First-principles data

At the HSE06 level, Ta_Nb (site 1 of 2) in Nb₃CN₂ [#155] (substitution level 1/24) shows a DOS within ~0.4 eV of E_F of 0.287 states/eV per atom.

According to HSE06, Ti_Sc in Sc₂S₂Se [#71] (substitution level 1/18) has a cell parameter a of 3.752 Å, a unit-cell parameter b of 5.089 Å, a unit-cell parameter c of 11.88 Å, an avg. dopant–NN distance (6 neighbors) of 2.560 Å and a change in average atomic volume of -0.571 %.

At the SevenNet-l3i5 (machine-learned potential) level, Ca₃Mg₃Ni₄O₁₂ [#65] shows a volume of 11.5 Å³ per atom.

According to r2SCAN+D3(BJ), a 2D form of RhBr₃ [#12] (number of layers: 2) has a cleavage energy E_cl of 0.25 J/m^2.

According to r²SCAN, a (100) film of SrMnRhGe2 (about 8 Å thick) has a net magnetic moment μ of 0.74 μB/atom.

At the PBEsol level, Sr₂SnO₄ [#138] shows a cell parameter a of 5.790 Å and a unit-cell parameter c of 12.35 Å.

At the LDA level, Zn_Ga in YGaAl₂N₄ [#6] (substitution level 1/4) shows a total spin moment per cell of 0.999 Bohr magnetons and a maximum spin magnetic moment on a single atom of 0.233 Bohr magnetons.

According to r2SCANh, Y₄Sc₃InN₈ [#10] has a calculated maximum bandgap in the neighbourhood of the Fermi energy of 1.403 eV and a calculated E_LUMO − E_HOMO of 1.403 eV.

According to r²SCAN, Neᵢ⁰ in YZn₂Al₂ [#139] (25-site supercell) has a maximum change in position of a host atom of 0.699 Å.

At the PBEsol+DMFT level, La₂RhCo₃As₄ [#21] shows a max. long-lived d moment (PM state) of 0.682 Bohr magnetons and a maximum short-time (τ = 0) d-shell moment of 1.535 Bohr magnetons.

According to rev-vdW-DF2, a neutral Rh-on-Al antisite (next to 8 Rh) in Rh3PtAl4 [P4/mmm] (32-atom cell) has a DOS within ~0.4 eV of E_F of 0.441 states/eV per atom.

At the r²SCAN level, MgSc₂In [#12] shows a bulk modulus B of 63 GPa.

According to r²SCAN, a (101) slab of Hf₃Ru₂Pd [#123] (slab thickness = 12.1 Å) has a surface energy γ of 2.39 J/m^2.

According to PBEsol, Mo_Cr in C15 TiCr₂ (substitution level 1/16) has a DOS within ~0.4 eV of E_F of 0.681 states/eV per atom.

At the PBEsol level, a thin (100)-oriented layer of Pd₂AuIn₂ (~11 Å thick, indexed on the ordered crystal's axes, outermost In replaced by Cu) shows a DOS within ~0.2 eV of E_F of 0.378 states/eV per atom.

According to PBEsol, Co_Cu in La₅CuBi₃ [#193] (substitution level 1/4) (remark: doubtful) has a DOS within ~0.4 eV of E_F of 1.010 states/eV per atom and a total spin moment per cell of 0.561 Bohr magnetons.